First-principles data

When MnFe2Ni in R-3m is calculated with DFT (PBEsol) (remark: doubtful; without LO-TO splitting), the top optical phonon is 272 cm-1.

Measurements on unstrained ZnSnAs2 (chalcopyrite, I-42d) find a band gap of 0.73 eV (300 K). We ran hybrid DFT (HSE06) on chalcopyrite zinc tin diarsenide ((001) plane strained biaxially by -0.5%) and found that its calculated smallest direct gap is 0.679 eV, its energy relative to the unstrained cell is 0.395 meV/atom and its mean in-plane stress, positive in tension is -0.489 GPa.

When Ti₂PS₂ in C2/m is calculated with HSE06+D3(BJ), the density of states within about 0.4 eV of the Fermi level is 0.303 states/eV per atom.

We ran PET-OMAD-S (machine-learned potential) on lutetium oxide fluoride in Pnma (remark: doubtful: it relaxed to a cell whose proportions differ from the given one's by over 8%) and found that its shear modulus (Hill average) is 73.73 GPa, its Young's modulus (Hill average) is 183.5 GPa, its Poisson's ratio (Hill average) is 0.244, its longitudinal speed of sound in a polycrystal is 4.915 km/s, its transverse speed of sound in a polycrystal is 2.859 km/s and its elastic Debye temperature is 402.8 K.